Formula; Symmetry; System; Method; Remark; Result
Sr2RuH6; Fm-3m; +2% biaxial strain in the (001) plane; PBEsol; without LO-TO splitting; ω_max(Γ) 1767 cm⁻¹
tetragonal ruthenium oxide (RuO2); P4_2/mnm; -; WC; -; lowest q = 0 optical phonon frequency ν_opt (minus sign if imaginary) 171.4 cm⁻¹
hexagonal Au2Ta; P6/mmm; -; r2SCAN; -; "unit-cell edge length a 4.646 Å; lattice parameter c 2.748 Å; volumetric mass density 18.58 g/cc; mean nearest-neighbour distance 2.704 Å; mean Ta–neighbor distance (14 nearest neighbors) 2.976 Å"
HfPtSi; F-43m; -2% uniaxial strain along [001]; HSE06; -; calculated electronic band gap 1.70 eV
cubic InCuMg; F-43m; -; optPBE-vdW; -; "DOS within ~0.2 eV of EF 0.411 states/eV per atom; average Fermi velocity 10.44 10⁵ m/s; Voigt–Reuss–Hill shear modulus 22.69 GPa; aggregate Young's modulus Y (VRH) 59.76 GPa; elastic stiffness constant C11 87.08 GPa; elastic stiffness constant C12 38.14 GPa"
Ca3MgPNI2; Pm; -; PBEsol; -; "ΘD (elastic) 296.0 K; directional harmonic mean hole mass ⟨1/mh*⟩⁻¹ 0.779 m₀"
rhombohedral Cu3La; R-3m; -; PBEsol; -; calculated electronic band gap 0.00 eV
orthorhombic RhIr2ScB2; Cmmm; -; PET-OMat-S (machine-learned potential); -; enthalpy of formation -0.65 eV atom⁻¹
BiSbTe3; Cm; -; HSE06+D3(BJ); -; calculated electronic band gap 0.48 eV
rhombohedral AcMgGeBr; R-3m; at 1.5 GPa; HSE06+D3(BJ); -; volume per atom 28.2 A^3/atom
rhombohedral BiKSTe; R3m; -; PET-OMat-S+D3(BJ) (machine-learned potential); -; K0 34 GPa
monoclinic Ga3InAsSb3; Cm; -; MACE-MPA-0 (machine-learned potential); -; lowest q = 0 optical phonon frequency ν_opt (minus sign if imaginary) 32.00 cm⁻¹
tetragonal RbClF; I4/mmm; fixed KClF cell; PBEsol; -; calculated electronic band gap 2.94 eV
rhombohedral RhKF6; R-3; at 20 GPa; r2SCAN; -; volume strain εV -27.36 %
cubic Zn4MoHf; F-43m; -; AM05; -; calculated electronic band gap 0.00 eV
monoclinic Sn2Cu2Eu; C2/m; -; MACE-MPA-0 (machine-learned potential); -; enthalpy of formation -0.37 eV atom⁻¹